r2SCAN+rVV10 run on PdSr2O3 in Pmm2, No. 25 finished: density = 6.07 g/cm³, energy above competing phases = 47 meV/atom, cohesive energy = 5.11 eV/atom [expt.: PdSr2O3 (Immm): density 6.06 g/cm³ (X-ray density, X-ray powder diffraction)]
r2SCAN+rVV10 run on MoWN4H4 in P-6m2, No. 187 finished: volume = 8.0 Å³/atom
r2SCAN with independent particles and HSE06's gap, at long wavelengths run on wadsleyite (dimagnesium silicate) in Imma, No. 74, gap: HSE06, wavelength: 589, thickness: 500 finished: long-wave refractive index by independent particles = 1.66, long-wave birefringence by independent particles = 0.009 [expt.: refractive index 1.702 (β, polycrystal, at 589 nm, mean index, very fine-grained pseudo-isotropic sample); Mg2SiO4 (forsterite, Pnma): size of the birefringence 0.035 (at 589 nm, gamma minus alpha)]
r²SCAN run on LiBO2 in I-42d finished: magnetic moment = 0.00 μB/atom
r²SCAN run on Ca4As2Se in I-42d, No. 122 finished: density = 3.65 g/cm³, energy above competing phases = -5 meV/atom, cohesive energy = 4.03 eV/atom
r²SCAN run on MgCu2-type Pd2Ba finished: bulk modulus = 82 GPa
r2SCAN+rVV10 run on GdSI in Pmmn, No. 59 finished: shear modulus = 14 GPa, Young's modulus = 34 GPa
r²SCAN run on Pa2Eu2O7 in Fd-3m, No. 227, (110) surface plane finished: surface energy = 1.07 J/m2